Q: What does RPBE give for the (11-21) surface of ZrCoSn [P-62m]?
A: The non-dissociative H$_2$O adsorption energy with the RPBE functional is -0.55 eV.

Q: What does RPBE give for the (112) surface of Mg2Rh4GaGe [P4/mmm]?
A: The non-dissociative H$_2$O adsorption energy with the RPBE functional is -0.43 eV.

Q: What does RPBE give for the (110) surface of Na15Sn4 [I-43d]?
A: The non-dissociative H$_2$O adsorption energy with the RPBE functional is -0.58 eV.

Q: What does RPBE give for a (2 0 1)-oriented surface of orthorhombic GeMg$_2$Pt$_5$ [Pbam]?
A: The non-dissociative H$_2$O adsorption energy with the RPBE functional is -0.53 eV.

Q: What does RPBE give for the (100) surface of Li [Fm-3m]?
A: The non-dissociative H$_2$O adsorption energy with the RPBE functional is -0.49 eV.

Q: What does RPBE give for the (010) surface of MgTi2N3 [Pnma]?
A: The non-dissociative H$_2$O adsorption energy with the RPBE functional is -0.32 eV.

Task: estimate the RPBE result for the (001) surface of TiW3 [Immm].
Answer: non-dissociative H$_2$O adsorption energy with the RPBE functional -0.30 eV

Q: What does RPBE give for a (1 1 0)-oriented surface of B2 CoTi [Pm$\bar{3}$m]?
A: The non-dissociative H$_2$O adsorption energy with the RPBE functional is -0.59 eV.

Q: What does RPBE give for a (10$\bar{1}$0)-oriented surface of hexagonal GeN$_2$Ti$_3$ [P6$_3$/mmc]?
A: The non-dissociative H$_2$O adsorption energy with the RPBE functional is -0.43 eV.

Task: estimate the RPBE result for a (0 0 1)-oriented surface of tetragonal HfSbZr [I4/mmm].
Answer: non-dissociative H$_2$O adsorption energy with the RPBE functional -0.41 eV

Q: What does RPBE give for a (0 1 0)-oriented surface of orthorhombic Fe$_6$Ga$_6$Mn [Immm]?
A: The non-dissociative H$_2$O adsorption energy with the RPBE functional is -0.15 eV.

Task: estimate the RPBE result for a (10$\bar{1}$0)-oriented surface of hexagonal Ga$_3$MgSc$_5$ [P6$_3$/mcm].
Answer: non-dissociative H$_2$O adsorption energy with the RPBE functional -0.67 eV